Task: estimate the r²SCAN on HSE06 geometries result for Mg on Al's site next to N on O's site in α-Al2O3 (R-3c) (charge 0, spin 1, about C1 symmetry, nucleus: Al with 5 O at 1.83 to 1.96 Å and 1 N at 1.93 Å, 1.93 Å from the atom with the most spin) (remark: the isotropic part lacks core polarization).
Answer: ²⁷Al isotropic hyperfine coupling constant -19.4 MHz and ²⁷Al anisotropic hyperfine constant b (A∥ = a + 2b) 1.71 MHz

Task: estimate the DD-PBE0 on HSE06 geometries result for Al on Si's site next to Hf on Si's site in alpha-quartz SiO2 (P3221) (charge 0, spin 1/2, about C1 symmetry, nucleus: Al with 4 O at 1.68 to 1.79 Å, part of the defect, 1.79 Å from the atom with the most spin) (remark: HSE06, which gave the structure, may spread the hole too far; the isotropic part lacks core polarization).
Answer: ²⁷Al isotropic hyperfine coupling constant -29.3 MHz and ²⁷Al anisotropic hyperfine constant b (A∥ = a + 2b) 0.95 MHz

Q: What does HSE give for Ge on Al's site next to a vacancy of Al in wurtzite AlN (P63mc) (charge -1, spin 1/2, about Cs symmetry, nucleus: Al with 4 N at 1.87 to 1.91 Å, 1.87 Å from the atom with the most spin) (remark: the isotropic part lacks core polarization)?
A: The ²⁷Al isotropic hyperfine coupling constant is -28.8 MHz and the ²⁷Al anisotropic hyperfine constant b (A∥ = a + 2b) is 1.02 MHz.

Q: What does HSE give for Al on Ge's site next to N on O's site in rutile GeO2 (P42/mnm) (charge +1, spin 1/2, about C1 symmetry, nucleus: Al with 5 O at 1.76 to 1.97 Å and 1 N at 1.89 Å, part of the defect, 1.89 Å from the atom with the most spin) (remark: this charge is never the stable one; the isotropic part lacks core polarization)?
A: The ²⁷Al isotropic hyperfine coupling constant is -14.1 MHz and the ²⁷Al anisotropic hyperfine constant b (A∥ = a + 2b) is 1.90 MHz.

Task: estimate the r²SCAN on HSE06 geometries result for the Al–S complex (Al_{C}–S_{C}) in C (#227) (charge 0, spin 1/2, about Cs symmetry, nucleus: Al with 6 C at 1.74 to 2.33 Å and 1 S at 2.01 Å, part of the defect, 2.01 Å from the atom with the most spin) (remark: the isotropic part lacks core polarization).
Answer: ²⁷Al isotropic hyperfine coupling constant 2.44 MHz and ²⁷Al anisotropic hyperfine constant b (A∥ = a + 2b) -0.61 MHz